{"compound": "bond cleavage in (CH3)2NNH2* yielding CH3N(CH2)NH2* and H* on the (111) facet of Ir after preadsorption of 1.9 C5H4Et per nm²", "system": "surface cell area 1.61 nm²", "method": "harmonic transition-state theory on rev-vdW-DF2", "remark": "this method missed its lab check on clean surfaces' barriers; may be too fast, as any rise to the separated fragments isn't counted", "200 °C forward rate constant, log10(k/s⁻¹)": 6.2, "300 °C forward rate constant, log10(k/s⁻¹)": 7.3, "400 °C forward rate constant, log10(k/s⁻¹)": 8.1}
{"compound": "reaction AlH(CH3)2* → AlH(CH3)* + CH3* on Al/Ni-terminated NiAl(110) precovered with 2.4 dmap per nm²", "system": "1.64 nm² cell, dmap: 1-dimethylamino-2-propoxide", "method": "harmonic transition-state theory on rev-vdW-DF2", "remark": "this method missed its lab check on clean surfaces' barriers; the layer rearranges into a higher form than its reference, and a lower one may exist; an adsorbed state may be short-lived; the layer has a lower arrangement that the search missed", "200 °C forward rate constant, log10(k/s⁻¹)": 5.0, "300 °C forward rate constant, log10(k/s⁻¹)": 6.3, "400 °C forward rate constant, log10(k/s⁻¹)": 7.3}
{"compound": "reaction Ru(C6H6)(tmm)* → Ru(C6H6)* + tmm* on Ru(0001) precovered with 10.1 O per nm²", "system": "1.59 nm² cell, tmm: trimethylenemethane", "method": "harmonic transition-state theory on rev-vdW-DF2", "remark": "this method missed its lab check on clean surfaces' barriers; the path may rise further; only an estimate, as no saddle converged; may be too fast, as any rise to the separated fragments isn't counted", "200 °C forward rate constant, log10(k/s⁻¹)": 5.5, "300 °C forward rate constant, log10(k/s⁻¹)": 6.7, "400 °C forward rate constant, log10(k/s⁻¹)": 7.5, "log10 of the reactive sticking coefficient at 300 °C, neglecting site blocking by the layer": -2.1}
{"compound": "reaction AlH(CH3)2* → Al(CH3)2* + H* on Al-terminated RuAl(100) precovered with 1.9 dmbd per nm²", "system": "1.61 nm² cell, dmbd: 2,3-dimethylbutadiene", "method": "harmonic transition-state theory on optB88-vdW//rev-vdW-DF2", "remark": "the same calculation in rev-vdW-DF2 missed its lab check on clean surfaces' barriers", "200 °C forward rate constant, log10(k/s⁻¹)": -0.1, "300 °C forward rate constant, log10(k/s⁻¹)": 2.3, "400 °C forward rate constant, log10(k/s⁻¹)": 4.0, "log10 of the reactive sticking coefficient at 300 °C, neglecting site blocking by the layer": -1.5}
{"compound": "the reaction Hf(NH3)I* → Hf(NH3)* + I* on Hf/N-terminated HfN(100)", "method": "harmonic transition-state theory on RPBE//rev-vdW-DF2", "200 °C forward rate constant, log10(k/s⁻¹)": 8.3, "300 °C forward rate constant, log10(k/s⁻¹)": 8.9, "400 °C forward rate constant, log10(k/s⁻¹)": 9.3}
{"compound": "reaction Si2Cl6* → 2 SiCl3* on Si-terminated IrSi(011) (axes b < a < c) precovered with 19.1 Ir per nm²", "system": "surface cell area 1.57 nm²", "method": "harmonic transition-state theory on RPBE//rev-vdW-DF2", "remark": "the surface itself rearranges; DFT didn't follow the whole path; the saddle is mainly another motion than the bond's breaking; may be too fast, as any rise to the separated fragments isn't counted; the reactant is unbound in this method, so this means little", "200 °C forward rate constant, log10(k/s⁻¹)": 2.3, "300 °C forward rate constant, log10(k/s⁻¹)": 4.1, "400 °C forward rate constant, log10(k/s⁻¹)": 5.3}
{"compound": "bond-breaking step MoO2Cl2* → MoO2Cl* + Cl* on oxygen-precovered molybdenum (110), 10.7 O nm⁻²", "system": "surface cell area 1.12 nm²", "method": "harmonic transition-state theory on optB88-vdW//rev-vdW-DF2", "remark": "the same calculation in rev-vdW-DF2 missed its lab check on clean surfaces' barriers; the layer rearranges into a higher form than its reference, and a lower one may exist; an adsorbed state may be short-lived; it may split as it lands; the layer has a lower arrangement that the search missed; the saddle has no imaginary mode on a rigid slab; DFT didn't follow the whole path; may be too fast, as any rise to the separated fragments isn't counted", "200 °C forward rate constant, log10(k/s⁻¹)": 11.3, "300 °C forward rate constant, log10(k/s⁻¹)": 11.5, "400 °C forward rate constant, log10(k/s⁻¹)": 11.6}
{"compound": "reaction of adsorbed NH3 with adsorbed fluorine to form adsorbed NH2 and adsorbed HF on Mo/Si-terminated tetragonal MoSi2(110)", "method": "harmonic transition-state theory on r2SCAN+rVV10//rev-vdW-DF2", "remark": "the same calculation in rev-vdW-DF2 missed its lab check on barriers", "200 °C forward rate constant per site at unit coverages, log10(k/s⁻¹)": -0.6, "300 °C forward rate constant per site at unit coverages, log10(k/s⁻¹)": 1.6, "400 °C forward rate constant per site at unit coverages, log10(k/s⁻¹)": 3.1, "lg(k_rev/s⁻¹) at 300 °C, site-normalised, unit coverages": 10.2}
{"compound": "SiH2OC(CH3)(CHC(CH3)(O))* → acac* + SiH2* on Rh(100)", "system": "acac: acetylacetonate", "method": "harmonic transition-state theory on r2SCAN+rVV10//rev-vdW-DF2", "remark": "the same calculation in rev-vdW-DF2 missed its lab check on barriers; the saddle is mainly another motion than the bond's breaking; a reactant or product has no intact minimum; further bonds break past the saddle", "200 °C forward rate constant, log10(k/s⁻¹)": 12.2, "300 °C forward rate constant, log10(k/s⁻¹)": 12.3, "400 °C forward rate constant, log10(k/s⁻¹)": 12.3}
{"compound": "the reaction RuCl4* + Si* → RuCl3* + SiCl* on Ru/Si-terminated CsCl-type RuSi(110) precovered with 14.4 Si per nm²", "system": "0.97 nm² cell", "method": "harmonic transition-state theory on RPBE//rev-vdW-DF2", "remark": "the surface itself rearranges; an adsorbed state may be short-lived; only an estimate, as no saddle converged", "200 °C forward rate constant per site at unit coverages, log10(k/s⁻¹)": -9.4, "300 °C forward rate constant per site at unit coverages, log10(k/s⁻¹)": -5.2, "400 °C forward rate constant per site at unit coverages, log10(k/s⁻¹)": -2.3}
{"compound": "CH3CH2OH* dissociation to CH3CH2O* + H* at the (111) surface of platinum", "method": "harmonic transition-state theory on RPBE//rev-vdW-DF2", "remark": "the reactant is unbound in this method, so this means little", "200 °C forward rate constant, log10(k/s⁻¹)": 4.6, "300 °C forward rate constant, log10(k/s⁻¹)": 6.0, "400 °C forward rate constant, log10(k/s⁻¹)": 6.9}
{"compound": "reaction cyclo[CH(SiI2)CHCHCHCH]* → cyclo[CH(SiI)CHCHCHCH]* + I* on Si-terminated C49-TiSi2(021) (axes a < c < b)", "method": "harmonic transition-state theory on r2SCAN+rVV10//rev-vdW-DF2", "remark": "the same calculation in rev-vdW-DF2 missed its lab check on barriers", "200 °C forward rate constant, log10(k/s⁻¹)": 12.4, "300 °C forward rate constant, log10(k/s⁻¹)": 12.6, "400 °C forward rate constant, log10(k/s⁻¹)": 12.7, "lg(k_rev/s⁻¹) at 300 °C, site-normalised, unit coverages": 1.6}
{"compound": "reaction AlH(Cp)* → AlH* + (Cp)* on Al/Cu-terminated η2-CuAl(001) (axes b < c < a)", "method": "harmonic transition-state theory on RPBE//rev-vdW-DF2", "200 °C forward rate constant, log10(k/s⁻¹)": 7.7, "300 °C forward rate constant, log10(k/s⁻¹)": 8.5, "400 °C forward rate constant, log10(k/s⁻¹)": 9.0, "lg(k_rev/s⁻¹) at 300 °C, site-normalised, unit coverages": 8.1}
{"compound": "reaction Ni(CH2CHCH)(Cp)* → Ni(Cp)* + CH2CHCH* on Al-terminated Ni2Al3(10-11)", "method": "harmonic transition-state theory on r2SCAN+rVV10//rev-vdW-DF2", "remark": "the same calculation in rev-vdW-DF2 missed its lab check on barriers", "200 °C forward rate constant, log10(k/s⁻¹)": 11.4, "300 °C forward rate constant, log10(k/s⁻¹)": 11.7, "400 °C forward rate constant, log10(k/s⁻¹)": 11.8, "lg(k_rev/s⁻¹) at 300 °C, site-normalised, unit coverages": 1.6}
{"compound": "reaction AlF2* → AlF* + F* on Al-terminated D023-ZrAl3(110)", "method": "harmonic transition-state theory on RPBE//rev-vdW-DF2", "200 °C forward rate constant, log10(k/s⁻¹)": 7.7, "300 °C forward rate constant, log10(k/s⁻¹)": 8.7, "400 °C forward rate constant, log10(k/s⁻¹)": 9.4, "lg(k_rev/s⁻¹) at 300 °C, site-normalised, unit coverages": 10.9}
{"compound": "SiH3N(CH3)2(a) → SiH2N(CH3)2(a) + H(a) on Si-terminated NbSi2(10-12) predosed to a coverage of 6.5 Br atoms/nm²", "system": "surface cell area 1.53 nm²", "method": "harmonic transition-state theory on RPBE//rev-vdW-DF2", "remark": "the surface itself rearranges; the layer rearranges into a higher form than its reference, and a lower one may exist; getting through the layer probably has a higher barrier; may be too fast, as any rise to the separated fragments isn't counted; the reactant is unbound in this method, so this means little", "200 °C forward rate constant, log10(k/s⁻¹)": -8.6, "300 °C forward rate constant, log10(k/s⁻¹)": -5.5, "400 °C forward rate constant, log10(k/s⁻¹)": -3.3}
{"compound": "reaction Ni(tmeda)Cl2* → NiCl2* + tmeda* on Ni/Si-terminated NiSi(010) (axes b < a < c)", "system": "tmeda: tetramethylethylenediamine", "method": "harmonic transition-state theory on optB88-vdW//rev-vdW-DF2", "remark": "the same calculation in rev-vdW-DF2 missed its lab check on barriers; the surface itself rearranges; it probably has a faster way to split; further bonds break past the saddle", "200 °C forward rate constant, log10(k/s⁻¹)": 4.0, "300 °C forward rate constant, log10(k/s⁻¹)": 5.9, "400 °C forward rate constant, log10(k/s⁻¹)": 7.2, "lg(k_rev/s⁻¹) at 300 °C, site-normalised, unit coverages": 4.6, "log10 of the reactive sticking coefficient at 300 °C": 0.0}
{"compound": "dissociation of SiClI* into SiI* and Cl* on the Si-terminated HfSi(210) surface (lattice parameters b < c < a)", "method": "harmonic transition-state theory on rev-vdW-DF2", "remark": "this method missed its lab check on barriers", "200 °C forward rate constant, log10(k/s⁻¹)": 11.6, "300 °C forward rate constant, log10(k/s⁻¹)": 11.8, "400 °C forward rate constant, log10(k/s⁻¹)": 11.9, "lg(k_rev/s⁻¹) at 300 °C, site-normalised, unit coverages": 9.6}
{"compound": "the reaction SiClI3* → SiClI2* + I* on Si-terminated Mo5Si3(110)", "method": "harmonic transition-state theory on rev-vdW-DF2", "remark": "this method missed its lab check on barriers", "200 °C forward rate constant, log10(k/s⁻¹)": -0.3, "300 °C forward rate constant, log10(k/s⁻¹)": 2.0, "400 °C forward rate constant, log10(k/s⁻¹)": 3.6, "lg(k_rev/s⁻¹) at 300 °C, site-normalised, unit coverages": -3.0, "log10 of the reactive sticking coefficient at 300 °C": 0.0}
{"compound": "the reaction Al(iPr-amd)(CH3)* → Al(iPr-amd)* + CH3* on Co(0001)", "system": "iPr-amd: N,N'-diisopropylacetamidinate", "method": "harmonic transition-state theory on optB88-vdW//rev-vdW-DF2", "remark": "the same calculation in rev-vdW-DF2 missed its lab check on barriers", "200 °C forward rate constant, log10(k/s⁻¹)": -4.8, "300 °C forward rate constant, log10(k/s⁻¹)": -1.8, "400 °C forward rate constant, log10(k/s⁻¹)": 0.3, "lg(k_rev/s⁻¹) at 300 °C, site-normalised, unit coverages": -4.9}
{"compound": "reaction Al(iPr-amd)Cl2* → Al(iPr-amd)Cl* + Cl* on Al/Cu-terminated θ-CuAl2(101)", "system": "iPr-amd: N,N'-diisopropylacetamidinate", "method": "harmonic transition-state theory on RPBE//rev-vdW-DF2", "remark": "the reactant is unbound in this method, so this means little", "200 °C forward rate constant, log10(k/s⁻¹)": 11.9, "300 °C forward rate constant, log10(k/s⁻¹)": 12.1, "400 °C forward rate constant, log10(k/s⁻¹)": 12.2}
{"compound": "TiF4* → TiF3* + F* on the Al-terminated Al3Ti(110) surface with 5.7 C2H5/nm² preadsorbed", "system": "surface cell area 1.4 nm²", "method": "harmonic transition-state theory on r2SCAN+rVV10//rev-vdW-DF2", "remark": "the same calculation in rev-vdW-DF2 missed its lab check on clean surfaces' barriers; the surface itself rearranges; the layer rearranges into a higher form than its reference, and a lower one may exist; an adsorbed state may be short-lived; the barrier may be too high, as the path starts above the reactants' lowest state; the saddle has no imaginary mode on a rigid slab; may be too fast, as any rise to the separated fragments isn't counted", "200 °C forward rate constant, log10(k/s⁻¹)": 5.9, "300 °C forward rate constant, log10(k/s⁻¹)": 7.1, "400 °C forward rate constant, log10(k/s⁻¹)": 7.9}
{"compound": "reaction CH4* → CH3* + H* on Al-terminated γ-TiAl(110) precovered with 4.4 Al(CH3) per nm²", "system": "surface cell area 1.37 nm²", "method": "harmonic transition-state theory on r2SCAN+rVV10//rev-vdW-DF2", "remark": "the same calculation in rev-vdW-DF2 missed its lab check on clean surfaces' barriers; the slab's lower magnetic state isn't used", "200 °C forward rate constant, log10(k/s⁻¹)": -7.8, "300 °C forward rate constant, log10(k/s⁻¹)": -4.7, "400 °C forward rate constant, log10(k/s⁻¹)": -2.4, "lg(k_rev/s⁻¹) at 300 °C, site-normalised, unit coverages": 2.5, "log10 of the reactive sticking coefficient at 300 °C, neglecting site blocking by the layer": -16.4}
{"compound": "dissociation of IrCl(CO)3* into IrCl(CO)2* and CO* on the Al/Ir-terminated IrAl(110) surface precovered with 15.6 Ir atoms per nm²", "system": "surface cell area 1.02 nm²", "method": "harmonic transition-state theory on RPBE//rev-vdW-DF2", "remark": "it may split as it lands; the barrier may be far too high, as the path may not begin at the reactant's lowest pose; may be too fast, as any rise to the separated fragments isn't counted", "200 °C forward rate constant, log10(k/s⁻¹)": 8.2, "300 °C forward rate constant, log10(k/s⁻¹)": 9.1, "400 °C forward rate constant, log10(k/s⁻¹)": 9.7}